Simulation summary

DFT-LDA gives Pd₂Fe₇ [P3̄1m, No. 162] a density of states N(E) averaged over approximately E_F ± 0.2 eV of 1.162 states/eV per atom, an electron spin polarization in an energy window around E_F of -70.75 % and a maximum spin magnetic moment on a single atom of 2.649 Bohr magnetons. optB88-vdW+U gives KSrHf₂O₆ [P4/mmm, No. 123] a density of states N(E) averaged over approximately E_F ± 0.2 eV of 0.554 states/eV per atom. vdW-DF-C09 gives fluorite-type platinum dialuminide [Fm3̄m, No. 225] a density of states N(E) averaged over approximately E_F ± 0.2 eV of 0.396 states/eV per atom and an average Fermi velocity of 9.959 10⁵ m/s. r²SCAN+SOC predicts that Zn3Sn2Te5 [C2/m] has a density of states N(E) averaged over approximately E_F ± 0.2 eV of 0.237 states/eV per atom. hybrid DFT (HSE06) predicts that Au₃AgZn₂ [P4/mmm, No. 123] (lattice fixed to that of Au₃AgCu₂) has a density of states N(E) averaged over approximately E_F ± 0.2 eV of 0.252 states/eV per atom. HSE12s gives TiV₃C₂N₂ [I4/mmm, No. 139] a density of states N(E) averaged over approximately E_F ± 0.2 eV of 0.496 states/eV per atom. MS2 predicts that Ag3Ga [Pm-3m] has a density of states N(E) averaged over approximately E_F ± 0.2 eV of 0.314 states/eV per atom and an average Fermi velocity of 11.21 10⁵ m/s. PBEsol+SOC gives Ni₅Al [Cmmm, No. 65] (-4.5% [001] uniaxial strain) a density of states N(E) averaged over approximately E_F ± 0.2 eV of 1.163 states/eV per atom, a maximum spin magnetic moment on a single atom of 0.282 Bohr magnetons and a max. abs. orbital moment on a single atom of 0.021 Bohr magnetons.